Simulation summary

Experiment gives bulk CdF2 (Fm-3m) a band gap of 8.0 eV (approximate value). the fluorite CdF$_{2}$ (111) surface in #225 (6.2 Å thin film) was studied in rVV10, where its theoretical band gap equals 3.12 eV.